Relaxed structures from a DFT study of Cr on In's site in InAl3P4 (P-43m)

They can include metastable forms and reference structures, such as a clean host or a free molecule. Learned potentials proposed many of the starting structures, and made any amorphous part.

A periodic cell (Al18CrIn5P24, charge +3), relaxed in r2SCAN:
48
Lattice="-5.5794 -5.5794 5.5794 -5.5794 5.5794 5.5794 -5.5794 0 -11.1589" pbc="T T T"
P -6.869 -1.271 -9.868
Al -8.375 0.081 -8.353
P -7.053 1.485 -6.997
Cr -11.161 -5.555 -5.574
Al -8.349 -2.783 -5.643
In -5.594 -0.008 -5.541
Al -8.371 2.805 -5.507
P -9.863 -4.258 -4.284
P -7.06 -1.494 -4.121
P -9.7 1.442 -4.123
Al -11.22 -2.787 -2.78
Al -8.359 -0.026 -2.78
Al -2.801 -0.047 -2.792
Al -11.079 2.8 -2.792
Al -5.583 2.771 -2.783
P -7.046 -4.133 -1.494
P -9.684 -1.511 -1.488
P -12.589 1.487 -1.494
P -4.143 -1.438 -1.443
P -7.045 1.446 -1.45
P -9.707 4.157 -1.45
Al -8.368 -2.834 -0.003
In -11.118 -0.008 -0.045
In -5.615 -0.012 0.031
Al -8.367 2.783 -0.001
P -12.583 -1.435 1.435
P -9.693 1.445 1.444
P -7.026 4.16 1.437
P -9.69 -4.131 1.487
P -7.052 -1.509 1.481
P -4.153 1.486 1.487
Al -5.517 -2.789 2.771
Al -13.931 -0.047 2.778
Al -8.377 -0.025 2.775
Al -11.157 2.771 2.774
Al -5.653 2.806 2.784
P -9.674 -1.497 4.115
P -4.1 -1.449 4.097
P -7.033 1.442 4.116
P -6.879 -4.266 4.29
In -11.136 -0.006 5.532
Al -8.361 2.799 5.502
Al -8.388 -2.783 5.64
In -5.573 0.007 5.571
P -9.682 1.484 6.997
P -7.053 -1.438 7.052
Al -8.358 0.079 8.344
P -9.881 -1.266 9.87

A periodic cell (Al18CrIn5P24, charge +3, atomic moments summing to 1.9 μB), relaxed in r2SCAN with forces of up to 0.12 eV/Å left:
48
Lattice="-5.5794 -5.5794 5.5794 -5.5794 5.5794 5.5794 -5.5794 0 -11.1589" pbc="T T T"
P -7.069 1.508 -7.026
Al -8.385 -2.799 -5.625
In -5.603 -0.007 -5.572
Al -8.392 2.814 -5.532
P -9.815 -4.223 -4.248
P -7.056 -1.486 -4.134
P -9.696 1.444 -4.116
Al -11.197 -2.811 -2.826
Al -13.956 0.021 -2.779
Al -8.371 -0.043 -2.79
Al -2.773 -0.01 -2.768
Al -11.113 2.818 -2.824
Al -5.573 2.78 -2.783
P -7.041 -4.134 -1.48
P -9.702 -1.511 -1.484
P -4.133 -1.442 -1.457
P -12.596 1.506 -1.493
P -7.056 1.454 -1.458
P -9.706 4.155 -1.459
Al -8.37 -2.83 -0.002
In -11.133 -0.021 -0.029
In -5.598 -0.019 0.02
Al -8.37 2.8 0.001
P -1.343 -1.318 1.338
P -7.032 4.16 1.449
P -9.699 -4.133 1.478
P -7.036 -1.508 1.473
P -12.599 -1.439 1.453
P -9.688 1.453 1.458
P -4.142 1.505 1.485
Al -5.54 -2.811 2.815
Al -13.961 -0.011 2.761
Al -8.365 -0.042 2.784
Al -2.777 0.023 2.771
Al -11.168 2.78 2.782
Al -5.623 2.824 2.814
P -9.674 -1.489 4.13
P -4.1 -1.432 4.099
P -7.036 1.444 4.109
P -6.922 -4.222 4.244
Al -8.341 2.808 5.525
Cr -5.579 -5.569 5.577
Al -8.346 -2.799 5.621
In -11.13 -0.008 5.561
In -5.575 -0.009 5.572
P -7.051 -1.427 7.05
P -9.665 1.507 7.022
P -9.814 -1.319 9.815

A periodic cell (Al18CrIn5P24, charge +1, atomic moments summing to 1.9 μB), relaxed in r2SCAN:
48
Lattice="-5.5794 -5.5794 5.5794 -5.5794 5.5794 5.5794 -5.5794 0 -11.1589" pbc="T T T"
Al -8.355 0.047 -8.372
P -7.05 1.484 -7.01
Al -8.376 -2.796 -5.625
In -5.587 -0.004 -5.563
Al -8.389 2.819 -5.541
P -9.808 -4.221 -4.237
P -7.058 -1.482 -4.134
P -12.629 -1.437 -4.106
P -9.698 1.447 -4.121
Al -11.191 -2.801 -2.802
Al -8.364 -0.015 -2.789
Al -2.779 -0.026 -2.775
Al -11.121 2.821 -2.818
Al -5.575 2.777 -2.78
P -7.047 -4.133 -1.486
P -9.695 -1.492 -1.48
P -4.139 -1.453 -1.458
P -12.599 1.486 -1.491
P -9.703 4.134 -1.453
P -15.382 -1.332 -1.351
P -7.038 1.444 -1.449
Al -8.367 -2.816 -0.003
In -11.146 -0.003 -0.036
In -5.584 -0.001 0.025
Al -8.367 2.789 -0.002
P -1.358 -1.335 1.348
P -9.697 1.443 1.445
P -7.031 4.139 1.446
P -9.689 -4.133 1.477
P -7.036 -1.489 1.469
P -12.593 -1.449 1.451
P -4.137 1.487 1.487
Al -5.546 -2.801 2.795
Al -13.957 -0.027 2.768
Al -8.369 -0.017 2.782
Al -11.161 2.778 2.772
Al -5.617 2.822 2.812
P -9.676 -1.486 4.124
P -4.107 -1.442 4.1
P -7.038 1.448 4.115
P -6.929 -4.223 4.233
Al -8.348 2.816 5.538
Cr -5.58 -5.568 5.58
Al -8.358 -2.796 5.618
In -11.146 -0.006 5.551
In -5.578 0.007 5.575
P -9.69 1.482 7.006
Al -8.381 0.049 8.366

A periodic cell (Al18CrIn5P24, charge -1, atomic moments summing to 3.1 μB), relaxed in r2SCAN:
48
Lattice="-5.5794 -5.5794 5.5794 -5.5794 5.5794 5.5794 -5.5794 0 -11.1589" pbc="T T T"
P -7.065 1.471 -7.028
Al -8.404 -2.852 -5.571
In -5.606 -0.002 -5.593
Al -8.398 2.857 -5.602
P -9.736 -4.239 -4.156
P -12.597 -1.477 -4.14
P -7.057 -1.472 -4.136
P -9.709 1.488 -4.135
Al -11.145 -2.851 -2.826
Al -5.585 -2.787 -2.791
Al -13.931 -0.012 -2.804
Al -8.379 0.008 -2.81
Al -2.792 0.012 -2.801
Al -11.179 2.855 -2.825
P -9.701 -1.471 -1.481
P -4.131 -1.445 -1.467
P -12.6 1.469 -1.484
P -7.037 1.451 -1.458
P -9.697 4.128 -1.452
P -7.018 -4.126 -1.443
Al -8.366 -2.787 -0.003
In -11.156 -0.002 -0.027
In -5.58 -0.002 0.016
Al -8.369 2.791 -0.001
P -9.717 -4.125 1.437
P -1.424 -1.329 1.42
P -7.036 4.134 1.442
P -7.033 -1.469 1.476
P -12.604 -1.444 1.46
P -9.702 1.449 1.454
P -4.139 1.468 1.477
Al -5.592 -2.854 2.819
Al -11.152 -2.788 2.784
Al -13.944 0.013 2.794
Al -8.355 0.01 2.804
Al -2.805 -0.011 2.798
Al -5.559 2.856 2.817
P -9.675 -1.476 4.126
P -4.136 -1.482 4.13
P -7.024 1.487 4.132
P -7.003 -4.241 4.154
Cr -5.579 -5.576 5.578
Al -8.332 -2.851 5.567
In -11.124 -0.002 5.582
In -5.575 0.001 5.575
Al -8.338 2.856 5.596
P -9.67 1.47 7.023
P -9.735 -1.33 9.733

A periodic cell (Al18CrIn5P24, charge -3), relaxed in r2SCAN with forces of up to 0.12 eV/Å left:
48
Lattice="-5.5794 -5.5794 5.5794 -5.5794 5.5794 5.5794 -5.5794 0 -11.1589" pbc="T T T"
P -7.061 1.451 -7.047
Al -8.45 -2.879 -5.575
In -5.597 -0.007 -5.585
Al -8.411 2.824 -5.63
P -9.858 -4.298 -4.295
P -7.079 -1.474 -4.149
P -9.711 1.471 -4.137
Al -11.154 -2.888 -2.881
Al -5.601 -2.767 -2.802
Al -8.385 0 -2.806
Al -11.205 2.829 -2.848
Al -2.757 0.03 -2.734
P -7.057 -4.127 -1.481
P -9.72 -1.488 -1.498
P -4.14 -1.46 -1.458
P -12.626 1.463 -1.49
P -7.044 1.458 -1.46
P -9.711 4.127 -1.483
Al -8.376 -2.769 -0.01
In -11.168 -0.012 -0.045
In -5.59 -0.012 0.021
Al -8.38 2.817 -0.007
P -12.619 -1.457 1.439
P -1.394 -1.319 1.355
P -9.716 1.453 1.441
P -9.697 -4.124 1.46
P -7.035 -1.485 1.479
P -4.141 1.463 1.473
P -7.047 4.133 1.462
Al -14.001 0.03 2.716
Al -11.159 -2.768 2.78
Al -8.371 -0.002 2.788
Al -2.776 -0.011 2.75
Al -5.558 2.832 2.834
Al -5.605 -2.889 2.862
P -9.677 -1.48 4.127
P -4.127 -1.48 4.106
P -7.052 1.469 4.128
P -6.902 -4.297 4.277
Al -8.307 -2.876 5.56
In -11.155 -0.011 5.562
In -5.585 -0.012 5.566
Al -8.351 2.825 5.614
Cr -5.597 5.494 5.576
P -7.045 -1.471 7.029
P -9.698 1.451 7.033
Al -8.405 -0.014 8.392
P -9.792 -1.315 9.792

A periodic cell (Al18CrIn5P24, charge -3, atomic moments summing to 3.4 μB), relaxed in r2SCAN:
48
Lattice="-5.5794 -5.5794 5.5794 -5.5794 5.5794 5.5794 -5.5794 0 -11.1589" pbc="T T T"
P -7.039 1.458 -7.046
Al -8.402 -2.819 -5.555
In -5.582 0.013 -5.599
Al -8.403 2.826 -5.622
P -9.751 -4.165 -4.177
P -7.033 -1.451 -4.128
P -9.706 1.468 -4.129
Al -11.133 -2.821 -2.829
Al -8.378 0.016 -2.804
Al -2.742 0.042 -2.751
Al -11.196 2.824 -2.823
Al -5.582 2.784 -2.8
P -7.038 -4.126 -1.454
P -9.702 -1.455 -1.462
P -4.106 -1.459 -1.462
P -12.623 1.455 -1.46
P -7.034 1.457 -1.453
P -9.699 4.12 -1.469
Al -8.368 -2.796 0
In -11.174 0.004 -0.012
In -5.558 0.006 0
Al -8.369 2.786 -0.001
P -9.703 -4.126 1.455
P -12.627 -1.456 1.453
P -7.03 -1.45 1.454
P -9.708 1.456 1.453
P -4.113 1.455 1.454
P -7.035 4.122 1.46
Al -13.993 0.041 2.744
Al -5.602 -2.821 2.82
Al -8.358 0.018 2.797
Al -2.751 -0.046 2.75
Al -11.159 2.784 2.796
Al -5.54 2.824 2.816
P -9.701 -1.456 4.119
P -4.115 -1.46 4.114
P -7.029 1.467 4.124
P -6.981 -4.166 4.168
P -4.181 4.18 4.175
Al -8.331 -2.82 5.549
Cr -5.58 -5.57 5.579
In -11.15 0.012 5.587
In -5.576 -0.024 5.575
Al -8.332 2.824 5.616
P -7.04 -1.456 7.038
P -9.697 1.456 7.039
P -6.978 4.178 6.98
Al -8.405 -0.046 8.403

A periodic cell (Al18CrIn5P24, charge -2, atomic moments summing to 3.5 μB), relaxed in r2SCAN:
48
Lattice="-5.5794 -5.5794 5.5794 -5.5794 5.5794 5.5794 -5.5794 0 -11.1589" pbc="T T T"
Al -8.327 -0.032 -8.409
P -7.035 1.459 -7.044
Al -8.412 -2.824 -5.559
In -5.58 0.004 -5.598
Al -8.407 2.818 -5.624
P -9.753 -4.17 -4.177
P -12.557 4.176 -4.179
P -7.036 -1.451 -4.131
P -9.706 1.463 -4.127
Al -11.138 -2.826 -2.838
Al -5.58 -2.776 -2.785
Al -8.375 0.006 -2.799
Al -2.747 0.037 -2.753
Al -11.2 2.818 -2.826
P -7.035 -4.123 -1.455
P -9.708 -1.454 -1.462
P -4.106 -1.457 -1.458
P -12.626 1.457 -1.46
P -7.032 1.458 -1.456
P -9.7 4.121 -1.471
Al -8.368 -2.778 -0.002
In -11.176 0 -0.013
In -5.559 0.001 0.001
Al -8.368 2.804 -0.002
P -9.702 -4.123 1.451
P -12.627 -1.454 1.451
P -7.026 -1.45 1.454
P -9.707 1.457 1.451
P -4.112 1.456 1.454
P -7.034 4.124 1.463
Al -13.988 0.037 2.747
Al -11.158 -2.777 2.779
Al -5.599 -2.826 2.829
Al -8.361 0.006 2.793
Al -5.537 2.818 2.821
P -9.698 -1.455 4.123
P -4.114 -1.457 4.112
P -7.03 1.462 4.124
P -6.982 -4.17 4.171
P -4.179 4.175 4.174
Cr -5.58 -5.575 5.577
Al -8.323 -2.825 5.554
In -11.152 0.004 5.588
In -5.575 -0.015 5.574
Al -8.329 2.818 5.619
P -7.04 -1.452 7.037
P -9.7 1.458 7.039
Al -8.409 -0.034 8.402

A periodic cell (Al18CrIn5P24, atomic moments summing to 2.6 μB), relaxed in r2SCAN:
48
Lattice="-5.5794 -5.5794 5.5794 -5.5794 5.5794 5.5794 -5.5794 0 -11.1589" pbc="T T T"
P -7.041 1.468 -7.025
Al -8.388 -2.823 -5.605
In -5.58 -0.004 -5.575
Al -8.367 2.834 -5.585
P -9.802 -4.235 -4.256
P -7.058 -1.473 -4.142
P -9.697 1.48 -4.14
Al -11.168 -2.834 -2.837
Al -5.59 -2.793 -2.804
Al -8.374 0.002 -2.804
Al -11.149 2.85 -2.831
Al -2.773 -0.003 -2.747
P -7.049 -4.132 -1.48
P -9.697 -1.489 -1.493
P -4.15 -1.451 -1.455
P -7.036 1.447 -1.452
P -12.592 1.487 -1.498
P -9.69 4.14 -1.464
P -15.28 -1.334 -1.425
Al -8.368 -2.8 -0.003
In -11.145 0.001 -0.046
In -5.589 -0.001 0.035
Al -8.366 2.794 -0.002
P -12.584 -1.447 1.447
P -1.45 -1.322 1.416
P -9.7 1.448 1.446
P -9.687 -4.132 1.475
P -7.038 -1.487 1.486
P -4.147 1.485 1.492
P -7.042 4.145 1.457
Al -13.963 -0.004 2.741
Al -11.148 -2.792 2.797
Al -5.571 -2.835 2.832
Al -8.362 0.003 2.798
Al -2.816 0.024 2.813
Al -5.588 2.848 2.823
P -9.676 -1.474 4.133
P -4.13 -1.457 4.128
P -7.038 1.48 4.136
P -6.943 -4.233 4.256
Al -8.351 -2.82 5.602
In -11.15 -0.002 5.565
In -5.576 0.011 5.575
Al -8.365 2.837 5.582
Cr -5.576 5.482 5.571
P -7.025 -1.453 7.024
P -9.693 1.47 7.022
Al -8.34 0.023 8.341

A periodic cell (Al18CrIn5P24, charge +2, atomic moments summing to 1.4 μB), relaxed in r2SCAN with forces of up to 0.11 eV/Å left:
48
Lattice="-5.5794 -5.5794 5.5794 -5.5794 5.5794 5.5794 -5.5794 0 -11.1589" pbc="T T T"
Al -8.356 0.039 -8.381
P -7.063 1.499 -7.017
Al -8.379 -2.795 -5.625
In -5.597 -0.007 -5.571
Al -8.389 2.816 -5.532
P -9.813 -4.221 -4.245
P -7.055 -1.484 -4.134
P -9.699 1.445 -4.116
Al -11.197 -2.806 -2.815
Al -8.367 -0.034 -2.789
Al -2.774 -0.015 -2.771
Al -11.115 2.82 -2.817
Al -5.573 2.777 -2.785
P -7.044 -4.137 -1.48
P -9.7 -1.504 -1.482
P -4.135 -1.445 -1.461
P -7.046 1.448 -1.457
P -12.596 1.497 -1.492
P -9.701 4.148 -1.456
P -15.392 -1.322 -1.343
Al -8.368 -2.824 -0.001
In -11.141 -0.014 -0.033
In -5.593 -0.013 0.022
Al -8.367 2.79 0
P -1.349 -1.324 1.34
P -7.033 4.152 1.446
P -9.694 -4.136 1.475
P -7.035 -1.501 1.472
P -12.597 -1.442 1.453
P -9.693 1.447 1.453
P -4.142 1.497 1.487
Al -5.54 -2.806 2.806
Al -13.96 -0.016 2.763
Al -8.367 -0.033 2.781
Al -11.168 2.776 2.778
Al -5.622 2.824 2.811
P -9.676 -1.487 4.126
P -4.099 -1.437 4.097
P -7.035 1.444 4.112
P -6.924 -4.22 4.241
Al -8.347 2.811 5.526
Cr -5.58 -5.571 5.579
Al -8.354 -2.797 5.621
In -11.133 -0.008 5.558
In -5.575 -0.008 5.575
P -9.673 1.496 7.014
P -7.055 -1.43 7.054
Al -8.38 0.039 8.376

A periodic cell (Al36CrIn11P48, charge +1, atomic moments summing to 1.9 μB), relaxed in r2SCAN:
96
Lattice="5.5794 11.1589 5.5794 5.5794 5.5794 -11.1589 -5.5794 11.1589 -5.5794" pbc="T T T"
Cr 0.005 16.74 -16.73
Al 0.035 13.979 -13.965
P 1.456 15.298 -12.602
In 0 11.181 -11.153
Al 2.796 13.96 -11.151
Al 2.79 19.53 -11.162
Al 2.811 8.365 -11.12
In 0.002 16.759 -11.148
P 4.129 9.73 -9.704
P 1.459 12.633 -9.695
P -1.454 15.296 -9.704
P 4.123 15.302 -9.699
P 1.463 18.209 -9.697
P 7.059 18.2 -9.677
P 4.128 20.866 -9.706
P 7.041 23.77 -9.695
Al 2.803 5.627 -8.383
Al -0.015 8.391 -8.357
Al 5.549 8.364 -8.389
Al -2.807 11.207 -8.356
Al 2.788 11.174 -8.362
Al 0.006 13.972 -8.365
Al 5.577 13.962 -8.374
Al 2.786 16.749 -8.359
Al 5.584 19.533 -8.364
Al 2.797 22.327 -8.378
P 7.031 9.682 -7.058
P 4.133 23.805 -7.067
P 4.122 7.053 -7.029
P 1.454 9.716 -7.034
P -1.452 12.632 -7.037
P 4.122 12.637 -7.039
P 1.452 15.302 -7.016
P 7.024 15.302 -7.031
P 4.111 18.22 -7.033
P 7.054 20.845 -7.017
P 1.459 20.881 -7.035
P 9.818 18.096 -6.918
Al 2.803 2.812 -5.594
In 0.005 5.602 -5.578
Al 2.792 8.393 -5.574
In 0.011 11.181 -5.577
In 5.593 11.177 -5.599
Al -2.809 13.944 -5.609
Al 2.791 13.963 -5.572
Al 8.388 13.98 -5.613
In -0.019 16.757 -5.566
In 5.565 16.761 -5.58
Al 2.774 19.543 -5.57
Al -2.808 8.4 -5.542
P -4.23 12.523 -4.23
P 9.804 15.399 -4.223
P 1.464 7.053 -4.121
P -1.444 9.72 -4.125
P 4.143 9.723 -4.129
P 1.462 12.63 -4.115
P 7.068 12.647 -4.138
P -1.479 15.263 -4.128
P 4.123 15.302 -4.12
P 1.439 18.227 -4.089
P 7.021 18.214 -4.117
P 4.093 20.886 -4.104
Al 0.037 2.784 -2.768
Al -2.779 5.573 -2.78
Al 2.796 5.594 -2.792
Al 0.007 8.381 -2.785
Al 5.586 8.383 -2.788
Al -2.805 11.141 -2.804
Al 2.799 11.169 -2.794
Al -0.004 13.951 -2.789
Al 5.586 13.963 -2.803
Al 2.781 16.749 -2.781
Al -0.036 19.562 -2.769
P 1.456 4.149 -1.451
P -1.463 7.053 -1.463
P 4.12 7.057 -1.457
P 1.459 9.722 -1.457
P -1.478 12.62 -1.477
P 4.124 12.639 -1.467
P 1.452 15.287 -1.451
P 7.052 15.305 -1.484
P -1.464 18.193 -1.463
P 4.091 18.227 -1.445
P 1.354 20.98 -1.351
In 0.001 5.611 0
Al 2.783 8.382 -0.003
In 0.001 11.172 0.001
In 5.578 11.18 -0.014
Al 2.792 13.953 0.005
In -0.002 16.745 0
P 4.126 9.722 1.444
P 7.04 12.635 1.441
P 1.464 7.05 1.464
P 4.141 15.264 1.474
Al 2.781 5.571 2.782
Al 2.81 11.143 2.81

A periodic cell (Al36CrIn11P48, charge -1, atomic moments summing to 3.1 μB), relaxed in r2SCAN:
96
Lattice="5.5794 11.1589 5.5794 5.5794 5.5794 -11.1589 -5.5794 11.1589 -5.5794" pbc="T T T"
P 1.419 18.072 -15.314
Al -0.021 14.006 -13.983
P 1.46 15.278 -12.607
Al 2.789 13.941 -11.159
In 0.003 16.745 -11.166
Al 2.793 19.534 -11.164
P 4.131 9.673 -9.709
P 1.466 12.604 -9.698
P -1.447 15.277 -9.71
P 4.125 15.279 -9.707
P 1.463 18.2 -9.7
P 4.128 20.874 -9.711
Al 5.602 8.305 -8.404
Al 2.797 11.13 -8.374
Al 0.003 13.941 -8.368
Al 5.582 13.946 -8.368
Al 2.791 16.734 -8.368
Al 5.585 19.538 -8.374
Al 2.792 22.326 -8.373
P 7.03 9.69 -7.052
P 4.126 23.794 -7.054
P 4.113 7.037 -7.035
P 1.45 9.697 -7.027
P -1.457 12.616 -7.046
P 4.117 12.609 -7.043
P 1.451 15.287 -7.03
P 7.029 15.284 -7.041
P 9.732 18.089 -7.003
P 4.117 18.205 -7.045
P 1.451 20.869 -7.037
P 7.049 20.852 -7.03
Al -2.822 8.426 -5.602
Al 2.791 8.361 -5.575
In -0.007 11.165 -5.578
In 5.598 11.167 -5.587
Al -2.827 13.882 -5.555
Al 2.79 13.948 -5.581
Al 8.405 14.014 -5.557
In -0.007 16.744 -5.563
In 5.584 16.749 -5.586
Al 2.789 19.534 -5.578
Al 8.401 19.47 -5.604
In 5.584 22.326 -5.6
P 9.743 15.398 -4.154
P 1.461 7.024 -4.113
P -1.447 9.7 -4.12
P 4.13 9.708 -4.13
P 1.459 12.62 -4.118
P 7.051 12.636 -4.129
P -1.473 15.268 -4.131
P 4.123 15.289 -4.13
P 1.451 18.214 -4.11
P 7.031 18.198 -4.118
P 4.133 20.87 -4.138
Al 2.785 5.55 -2.782
Al 0 8.362 -2.791
Al 5.579 8.369 -2.79
Al -2.792 11.158 -2.792
Al 2.791 11.155 -2.789
Al -0.005 13.955 -2.787
Al 5.582 13.956 -2.791
Al -2.781 16.739 -2.782
Al 2.787 16.746 -2.789
Al 8.368 16.729 -2.796
Al 5.573 19.527 -2.795
Al 0.024 19.591 -2.756
Al 2.783 22.305 -2.79
P 1.45 4.091 -1.45
P -1.46 7.027 -1.46
P 4.116 7.03 -1.463
P 1.454 9.699 -1.455
P -1.457 12.619 -1.457
P 4.114 12.626 -1.464
P 1.45 15.294 -1.452
P -1.46 18.228 -1.461
P 4.106 18.212 -1.454
P 7.023 15.29 -1.447
P 1.426 20.971 -1.418
Cr -0.001 0.001 -0.001
In -0.001 5.559 -0.002
Al 2.791 8.366 0.002
In -0.001 11.166 -0.002
In 5.573 11.169 0.004
Al 8.364 13.947 -0.005
Al 2.786 13.957 0.006
In 5.561 16.746 0.004
In -0.001 16.775 -0.002
P 4.119 9.704 1.448
P 1.456 7.027 1.456
P 1.452 12.618 1.452
P 7.041 12.617 1.452
P 4.129 15.273 1.47
P 1.459 18.223 1.457
Al 2.794 11.167 2.793
Al 5.554 13.888 2.822
Al 2.78 16.736 2.78

A periodic cell (Al36CrIn11P48, charge -2, atomic moments summing to 3.5 μB), relaxed in r2SCAN:
96
Lattice="5.5794 11.1589 5.5794 5.5794 5.5794 -11.1589 -5.5794 11.1589 -5.5794" pbc="T T T"
Cr 0 16.734 -16.732
P 1.453 15.279 -12.629
Al 2.779 13.951 -11.171
In 0 16.743 -11.184
Al 2.792 19.532 -11.168
P 4.124 9.692 -9.705
P 1.457 12.611 -9.705
P -1.45 15.283 -9.714
P 4.131 15.275 -9.712
P 1.461 18.194 -9.702
P 4.131 20.861 -9.707
Al 5.612 8.323 -8.414
Al 2.791 11.142 -8.378
Al -0.009 13.936 -8.369
Al 5.593 13.953 -8.361
Al 2.795 16.728 -8.373
Al 5.593 19.529 -8.368
Al 2.793 22.316 -8.366
Al 5.543 25.142 -8.412
P 4.115 7.038 -7.053
P 1.446 9.703 -7.031
P 7.027 9.698 -7.042
P -1.473 12.617 -7.045
P 4.118 12.613 -7.043
P 1.449 15.281 -7.037
P 7.05 15.276 -7.032
P 4.123 18.193 -7.041
P 1.454 20.86 -7.03
P 7.044 20.856 -7.026
P 4.12 23.778 -7.039
Al 2.79 8.357 -5.589
In -0.023 11.164 -5.581
In 5.593 11.165 -5.58
Al 2.791 13.947 -5.581
In 0.001 16.744 -5.568
In 5.603 16.741 -5.582
Al 2.798 19.527 -5.571
Al 8.414 19.479 -5.611
In 5.572 22.313 -5.591
Al -2.834 13.902 -5.548
Al 8.414 13.984 -5.542
P -4.175 12.562 -4.175
P 9.755 15.33 -4.175
P 1.455 7.032 -4.123
P -1.469 9.701 -4.129
P 4.123 9.702 -4.132
P 1.459 12.614 -4.12
P 7.039 12.616 -4.118
P -1.46 15.278 -4.134
P 4.13 15.28 -4.129
P 1.462 18.196 -4.12
P 7.051 18.191 -4.12
P 4.128 20.865 -4.121
Al 2.782 5.563 -2.789
Al -0.012 8.372 -2.802
Al 5.58 8.368 -2.79
Al 2.787 11.148 -2.786
Al -2.835 11.187 -2.836
Al 5.588 13.947 -2.782
Al -0.008 13.952 -2.789
Al -2.778 16.733 -2.779
Al 2.795 16.736 -2.789
Al 8.411 16.696 -2.832
Al 5.583 19.515 -2.802
Al 0.04 19.565 -2.746
Al 2.746 22.275 -2.749
P 1.455 4.111 -1.457
P -1.462 7.033 -1.463
P 4.117 7.034 -1.463
P 1.449 9.695 -1.45
P -1.466 12.613 -1.467
P 4.119 12.613 -1.458
P 1.454 15.281 -1.451
P 7.039 15.286 -1.452
P -1.46 18.21 -1.462
P 4.12 18.2 -1.46
P 1.402 20.913 -1.401
In -0.001 5.566 -0.003
Al 2.798 8.373 0.012
In 0.001 11.181 0
In 5.578 11.161 0.022
Al 2.792 13.95 0.012
Al 8.358 13.936 0.003
In 5.569 16.734 -0.009
In 0 16.764 -0.002
Al 2.746 19.564 -0.037
P 1.46 7.029 1.459
P 4.128 9.697 1.468
P 1.469 12.608 1.467
P 7.04 12.612 1.47
P 4.134 15.277 1.462
P 1.46 18.206 1.459
Al 2.839 11.184 2.838
Al 5.548 13.899 2.833
Al 2.779 16.73 2.778
P 4.178 12.56 4.177

A periodic cell (Al36CrIn11P48, atomic moments summing to 2.6 μB), relaxed in r2SCAN with forces of up to 0.15 eV/Å left:
96
Lattice="5.5794 11.1589 5.5794 5.5794 5.5794 -11.1589 -5.5794 11.1589 -5.5794" pbc="T T T"
P 1.348 18.071 -15.386
Al 0.021 13.982 -13.988
Al 2.79 11.152 -13.936
P 4.119 12.626 -12.613
P 1.454 15.291 -12.614
P 4.098 18.189 -12.635
Al 2.763 8.397 -11.152
In -0.031 11.191 -11.159
Al 2.782 13.956 -11.156
In -0.008 16.747 -11.164
In 5.573 16.755 -11.162
Al 2.777 19.524 -11.17
In 5.573 11.177 -11.149
P 4.109 9.721 -9.704
P 1.445 12.626 -9.697
P 7.039 12.626 -9.693
P -1.46 15.292 -9.7
P 4.122 15.291 -9.705
P 1.449 18.198 -9.7
P 7.039 18.202 -9.694
P 4.12 20.86 -9.718
Al 2.829 5.6 -8.423
Al 5.559 8.335 -8.423
Al -0.013 8.377 -8.359
Al 8.361 11.147 -8.371
Al 2.78 11.167 -8.365
Al -0.007 13.96 -8.361
Al 5.577 13.958 -8.366
Al 2.782 16.74 -8.367
Al 5.571 19.533 -8.368
Al 2.798 22.328 -8.383
Al -2.82 11.152 -8.319
Al 8.377 16.76 -8.337
P 7.018 9.674 -7.07
P 4.122 23.81 -7.065
P 4.115 7.047 -7.041
P 1.451 9.71 -7.031
P -1.46 12.619 -7.03
P 4.117 12.625 -7.036
P 1.447 15.295 -7.02
P 7.029 15.297 -7.034
P 4.109 18.204 -7.032
P 1.459 20.883 -7.036
P 7.008 20.878 -7.024
P 9.708 18.196 -6.947
Al 2.79 2.795 -5.579
In 0.029 5.57 -5.584
Al -2.76 8.347 -5.56
Al 2.793 8.382 -5.576
In 0 11.167 -5.571
In 5.598 11.168 -5.6
Al -2.83 13.918 -5.584
Al 2.788 13.955 -5.574
Al 8.408 13.992 -5.597
In -0.016 16.744 -5.557
In 5.574 16.752 -5.579
Al 2.776 19.536 -5.572
P 9.837 15.395 -4.24
P 1.466 7.041 -4.117
P -1.438 9.697 -4.118
P 4.137 9.721 -4.126
P 1.461 12.619 -4.116
P 7.064 12.64 -4.146
P -1.482 15.256 -4.126
P 4.125 15.29 -4.123
P 1.449 18.209 -4.098
P 7.021 18.214 -4.121
P 4.096 20.878 -4.107
Al -0.007 2.788 -2.758
Al 2.792 5.584 -2.777
Al 0.014 8.374 -2.776
Al 5.583 8.381 -2.785
Al -2.815 11.145 -2.826
Al 2.797 11.163 -2.783
Al -0.008 13.942 -2.787
Al 5.596 13.958 -2.803
Al 2.788 16.734 -2.78
Al 0.012 19.552 -2.737
P 4.137 12.628 -1.462
P 1.45 15.276 -1.451
P 7.071 15.292 -1.488
P -1.462 18.19 -1.463
P 1.448 4.137 -1.444
P 4.124 7.05 -1.446
P 1.468 9.71 -1.437
P 4.135 18.179 -1.45
P 1.428 20.887 -1.304
Al 2.806 8.385 0.027
In 5.581 11.171 0.01
Al 2.795 13.948 0.004
In 0.004 16.745 0.001
P 4.138 9.724 1.489
P 7.034 12.62 1.476
P 4.135 15.277 1.463
P 1.473 18.185 1.462
Cr 5.563 11.193 5.465
